DD-r2SCAN run on wurtzite GaN [P6_3mc, #186], H–As complex (H_i–As_N), in its lowest form at each charge (remark: not checked against measurements) finished: minimum principal component of the elastic dipole tensor, charge state -1, Fermi level at the valence band maximum (positive for expansion) = 25.0 eV, intermediate principal value of the elastic dipole tensor (positive = expansive) for charge state -1, Fermi level at the VBM = 25.0 eV, most positive principal value of the elastic dipole tensor for charge state -1, Fermi level pinned at the VBM (positive for an expansive defect) = 31.8 eV
r2SCAN run on monoclinic ZrO2 [P21/c], Sn on Zr's site next to a vacancy of Zr, in the lowest form on its migration path (remark: a rival form or path lies close; not checked against measurements) finished: minimum principal component of the elastic dipole tensor, charge state -4, Fermi level at the valence band maximum (positive for expansion) = 2.8 eV, intermediate principal value of the elastic dipole tensor (positive = expansive) for charge state -4, Fermi level at the VBM = 5.7 eV, most positive principal value of the elastic dipole tensor for charge state -4, Fermi level pinned at the VBM (positive for an expansive defect) = 21.1 eV
HSE06 run on hexagonal La2O3 [P-3m1], interstitial P, in the lowest form on its migration path (remark: not checked against measurements) finished: minimum principal component of the elastic dipole tensor, charge state -1, Fermi level at the valence band maximum (positive for expansion) = 19.1 eV, intermediate principal value of the elastic dipole tensor (positive = expansive) for charge state -1, Fermi level at the VBM = 25.7 eV, most positive principal value of the elastic dipole tensor for charge state -1, Fermi level pinned at the VBM (positive for an expansive defect) = 25.7 eV
PBEsol run on fcc Al, vacancy–Zr complex (Vac_Al–Zr_Al), in the lowest form on its migration path (remark: this method missed its lab check) finished: lowest principal value of the force dipole tensor (positive when it dilates the crystal) = 0.2 eV, intermediate principal elastic dipole component (sign convention: positive = expansive) = 1.1 eV, maximum eigenvalue of the elastic dipole tensor Pij (positive = expansive) = 1.1 eV
DD-r2SCAN run on InGaZnO4 [P2/m], N on O's site next to a vacancy of O, with its cations ordered, in its lowest form at each charge (remark: not checked against measurements) finished: minimum principal component of the elastic dipole tensor, charge state -1, Fermi level at the valence band maximum (positive for expansion) = -7.3 eV, intermediate principal value of the elastic dipole tensor (positive = expansive) for charge state -1, Fermi level at the VBM = -3.8 eV, most positive principal value of the elastic dipole tensor for charge state -1, Fermi level pinned at the VBM (positive for an expansive defect) = -2.7 eV
HSE06 run on HfZrO4 [Pc], Ti on Hf's site next to interstitial H, an ordered alloy, in its lowest form at each charge (remark: the supercell may bias an open shell's anisotropy; not checked against measurements) finished: minimum principal component of the elastic dipole tensor, charge state -2, Fermi level at the valence band maximum (positive for expansion) = -3.6 eV, intermediate principal value of the elastic dipole tensor (positive = expansive) for charge state -2, Fermi level at the VBM = 6.1 eV, most positive principal value of the elastic dipole tensor for charge state -2, Fermi level pinned at the VBM (positive for an expansive defect) = 9.6 eV
HSE06 run on diamond cubic Si [Fd-3m, #227], C–As complex (C_Si–As_Si), in its lowest form at each charge (remark: the pair may not be bound) finished: minimum principal component of the elastic dipole tensor, charge state +1, Fermi level at the valence band maximum (positive for expansion) = -13.5 eV, intermediate principal value of the elastic dipole tensor (positive = expansive) for charge state +1, Fermi level at the VBM = -13.5 eV, most positive principal value of the elastic dipole tensor for charge state +1, Fermi level pinned at the VBM (positive for an expansive defect) = -12.3 eV
r2SCAN run on 4H-SiC [P63mc], Cr on Si's site, in its lowest form at each charge (remark: not checked against measurements) finished: minimum principal component of the elastic dipole tensor, charge state -1, Fermi level at the valence band maximum (positive for expansion) = 4.5 eV, intermediate principal value of the elastic dipole tensor (positive = expansive) for charge state -1, Fermi level at the VBM = 6.6 eV, most positive principal value of the elastic dipole tensor for charge state -1, Fermi level pinned at the VBM (positive for an expansive defect) = 9.3 eV
HSE06 run on hafnon (HfSiO4), O vacancy defect, in its lowest form at each charge (remark: not checked against measurements) finished: minimum principal component of the elastic dipole tensor, charge state +2, Fermi level at the valence band maximum (positive for expansion) = -5.1 eV, intermediate principal value of the elastic dipole tensor (positive = expansive) for charge state +2, Fermi level at the VBM = 2.4 eV, most positive principal value of the elastic dipole tensor for charge state +2, Fermi level pinned at the VBM (positive for an expansive defect) = 12.5 eV
HSE06 run on cubic diamond (C), substitutional O, in its lowest form at each charge (remark: the spin is unsure) finished: P_min (q = 0), lowest principal value of the elastic dipole tensor Pij (P > 0 for expansion) = -2.9 eV, intermediate principal elastic dipole component, charge 0 (sign convention: positive = expansive) = 18.1 eV, largest principal value of the elastic dipole tensor in charge state 0 (positive for lattice expansion) = 21.6 eV
HSE06 run on bixbyite In2O3, vacancy–vacancy complex (Vac_O–Vac_In), in its lowest form at each charge (remark: not checked against measurements) finished: minimum principal component of the elastic dipole tensor, charge state -1, Fermi level at the valence band maximum (positive for expansion) = 0.4 eV, intermediate principal value of the elastic dipole tensor (positive = expansive) for charge state -1, Fermi level at the VBM = 6.3 eV, most positive principal value of the elastic dipole tensor for charge state -1, Fermi level pinned at the VBM (positive for an expansive defect) = 7.3 eV
r2SCAN run on hcp Ru [P6_3/mmc, #194], substitutional Nb (remark: the same calculation in PBEsol missed its lab check) finished: lowest principal value of the force dipole tensor (positive when it dilates the crystal) = 7.9 eV, intermediate principal elastic dipole component (sign convention: positive = expansive) = 7.9 eV, maximum eigenvalue of the elastic dipole tensor Pij (positive = expansive) = 10.1 eV